First-principles data

1. HfPtZn in Cmcm, (100) surface, 6.5 Å film: PET-MAD-S 1.6 (machine-learned potential) E_surf 2.05 J m⁻²
2. CsCl-type MnPd, Pt_Pd, substituted fraction x = 1/16: LDA (VWN) density of states N(E) averaged over approximately E_F ± 0.4 eV 0.693 states/eV per atom, net spin magnetic moment per cell 0.000 μ_B, maximum local spin moment 3.689 μ_B
3. chalcopyrite ZnGeP2 in I-42d, W substituting for Ge, 1 in 10: hybrid DFT (HSE06) calculated energy gap between occupied and unoccupied states 0.831 eV
4. InGa2P2Sb in Cm, (010) surface, 8.2 Å film: SCAN+rVV10 (remark: doubtful: it includes the strain energy of another functional's geometry) E_surf 0.74 J m⁻²
5. Ba₃Sr₂Pt in Immm, (010) facet, 12.3 Å thick layer: DFT (PBEsol) WF 2.46 eV
6. SrLaCo in Cmcm: DFT (r2SCAN) formation energy per atom 0.11 eV atom⁻¹
7. ZrCuAl in Imma: DFT (r2SCAN) density of states N(E) averaged over approximately E_F ± 0.4 eV 0.913 states/eV per atom
8. BaNi4Au8 in I4/mmm, neutral O interstitial, 26-atom cell: BEEF-vdW density of states N(E) averaged over approximately E_F ± 0.4 eV 0.830 states/eV per atom
9. Pd2Zn5 in P4/mbm, (100) surface, 8.7 Å film: DFT (r2SCAN) E_surf 1.23 J m⁻²
10. Mg2Cd8S6TeSe3 in Pm: PET-OMAD-S (machine-learned potential) VRH shear modulus G 15.01 GPa, E_VRH 41.17 GPa, largest normal-mode wavenumber at the simulation cell's Brillouin-zone center 315.9 1/cm, mixing energy relative to MgCd₄S₃Se₂ and MgCd₄S₃Te₂ in the R3m structure 4.916 meV/atom, isotropic Poisson ratio (VRH) 0.371, longitudinal acoustic velocity (polycrystalline average) 3.924 km s⁻¹
11. La2Pd3Ge5 in C2/c, neutral Ge-on-Pd antisite (5-fold site), 40-atom cell: DFT (r2SCAN) density of states N(E) averaged over approximately E_F ± 0.4 eV 0.319 states/eV per atom
12. Al4PAs2Sb in I-4: DFT (PBEsol) V/N 23.7 Å^3/atom
13. MgScNiCu in F-43m, neutral Mg-on-Cu antisite, 32-atom cell, from the pure elements: AM05 (remark: doubtful: it includes the strain energy of another functional's geometry) ΔE_f 0.71 eV
14. Sc₂HfB₆ in P6/mmm, (101̄0) facet, 14.1 Å thick layer: HSE12 density of states N(E) averaged over approximately E_F ± 0.2 eV 0.197 states/eV per atom
15. TiFeP in P-62m: MACE-MPA-0 (machine-learned potential) V/N 12.1 Å^3/atom
16. Cu8In3Sn in Cm, neutral In vacancy (next to 12 Cu, 1 In and 3 Sn), 36-atom cell, from the pure elements: DFT (r2SCAN) ΔE_f 0.42 eV